DFT results

ordered Ba₀.₂₅Sr₀.₇₅S [P4/mmm, #123], neutral point defect V(Sr) (site 2 of 2), supercell of 32 atoms | DFT-HSE06 | computed largest Eg near the Fermi energy 3.125 eV | computed energy of the lowest unoccupied state relative to the highest occupied state 0.000 eV | total spin magnetic moment of the cell 2 μB | maximum spin magnetic moment on a single atom 0.387 μB
(010)-oriented TiZr₂HfN₂ surface [Amm2, #38], film thickness 11.4 Å | DFT-PBEsol | work function Φ 3.37 eV
Fe₃RuSr₄O₁₂ [P4/mmm, #123], neutral point defect V(Sr), supercell of 40 atoms | DFT-r2SCAN | N(E) within ~0.4 eV of EF 0.229 states/eV per atom | spin polarization near the Fermi level 53.75 % | total spin magnetic moment of the cell 29.88 μB | maximum spin magnetic moment on a single atom 3.507 μB
Ga₃Ba₂Si [P6̄m2, #187], point defect Cu(Si), 1 of 4 replaced | PET-OMat-S (machine-learned potential) | substitutional energy 0.45 eV
Nb₅Zr₃C₄N₄ [P1, #1], neutral point defect V(N) (site 1 of 4), 32-atom cell, μi = μi(pure element) | r2SCAN+SOC (remark: doubtful: it includes the strain energy of another functional's geometry) | E_form 2.67 eV
Ir₅Sr₂Ge₄ [Fmmm, #69] | HISS | N(E) within ~0.4 eV of EF 0.275 states/eV per atom
(100)-oriented ZrLi₂O₃ surface [Cmmm, #65], film thickness 8.4 Å | DFT-r2SCAN | electron affinity 1.17 eV
Hf3MoRu2 [P4/mmm], (110) surface, 11.4 Å film | HISS | computed Eg 0.00 eV
SnCu₂Au₂ [P4/mbm, #127], point defect Pb(Sn), 1 of 6 replaced | SOGGA (remark: doubtful: it includes the strain energy of another functional's geometry) | substitutional energy 0.58 eV
AgLa₅Te₈ [I4̄, #82], neutral point defect Ag(Te) (site 1 of 2), 28-atom cell, μi = μi(pure element) | DFT-r2SCAN | E_form 2.80 eV
(001)-oriented Rh₄MgSe₈ surface [F4̄3m, #216], film thickness 10.4 Å | DFT-r2SCAN | surface formation energy 0.40 J m-2
Mg2SnGeN4 [Pc], neutral N vacancy (site 2 of 4), 32-atom cell | DFT-PBEsol | total spin magnetic moment of the cell 0.996 μB | maximum spin magnetic moment on a single atom 0.181 μB
MgLi₂GeTe₄ [I4̄, #82], point defect I(Te), 1 of 16 replaced | TASK | total spin magnetic moment of the cell 1 μB | maximum spin magnetic moment on a single atom 0.264 μB
Ca2AlSi, (010) film, about 11 Å thick (on the ordered crystal's own axes), with Sr for the outermost Ca | DFT (LDA) | N(E) within ~0.2 eV of EF 0.503 states/eV per atom
(010)-oriented SnGe₄C surface [Cm, #8], film thickness 7.6 Å | optB86b-vdW (remark: doubtful: it includes the strain energy of another functional's geometry) | surface formation energy 0.89 J m-2
Fe8Co2Si [C2/m], (100) surface, 20.6 Å film | DFT-HSE06 | N(E) within ~0.2 eV of EF 0.297 states/eV per atom | spin polarization near the Fermi level -18.74 % | maximum spin magnetic moment on a single atom 3.213 μB
(001)-oriented Pt₄YGe surface [Pmma, #51], film thickness 6.8 Å | DFT-HSE06 (remark: doubtful) | N(E) within ~0.2 eV of EF 0.331 states/eV per atom
RuH [Fm-3m], (110) surface, 8.4 Å film | DFT-HSE06 | work function Φ 4.16 eV
(010)-oriented ordered Ta₀.₅Nb₀.₅Co surface [P2₁/m, #11], film thickness 5.9 Å | OFR2 (remark: doubtful: it includes the strain energy of another functional's geometry) | surface formation energy 2.79 J m-2
ramsdellite TiO2 [Pnma], H substituting for O (site 2 of 2), 1 in 16 | DFT-HSE06 | computed largest Eg near the Fermi energy 2.689 eV | computed energy of the lowest unoccupied state relative to the highest occupied state 1.060 eV | total spin magnetic moment of the cell 1 μB | maximum spin magnetic moment on a single atom 0.429 μB [experiment: undoped TiO2 (anatase, I41/amd): band gap = 3.2 eV]
Sr₄As₂Te [I4₁/amd, #141], point defect Se(As), 1 of 8 replaced | DFT-PBEsol | substitutional energy -1.02 eV
L12-ordered PtFe₃ | SOGGA | N(E) within ~0.4 eV of EF 1.215 states/eV per atom | spin polarization near the Fermi level -30.05 % | maximum spin magnetic moment on a single atom 2.593 μB [experiment: ordered moment = 2.7 μB (ordered fcc, for Fe)]
PdNiF₁₀ [P1̄, #2] | HSE06+D3(BJ) | maximum spin magnetic moment on a single atom 0.970 μB
AlB₂ [P6/mmm, #191], point defect Si(Al), 1 of 8 replaced | SevenNet-0 (machine-learned potential) | substitutional energy 2.05 eV